DFT results

compound	symmetry	case	theory	remark	result
reaction Al(EtCp)(CH3)2* → Al(CH3)2* + (EtCp)* on Al/Ru-terminated RuAl(110)	-	-	rev-vdW-DF2	this method missed its lab check; an adsorbate's ring lies on the surface, and has nearly left its metal; further bonds break past the saddle	activation barrier from the adsorbed reactant 0.12 eV
hafnium orthosilicate (HfSiO4)	I41/amd	Sb on the Hf site (Sb_Hf), net spin moment: 1 μB for charge -4, 0 μB for charge -5	HISS	one charge is never the lowest (negative U); it has rearranged away from the named sites; an unsure charge correction; such values missed their lab check	relaxation energy (charge -4, from the geometry of charge -5) 1.31 eV; Huang Rhys factor (charge -4, from the geometry of charge -5) 36; effective phonon energy (charge -4, along the -4/-5 configuration coordinate) 31 meV; relaxation energy (charge -5, from the geometry of charge -4) 1.31 eV; Huang Rhys factor (charge -5, from the geometry of charge -4) 36; effective phonon energy (charge -5, along the -4/-5 configuration coordinate) 31 meV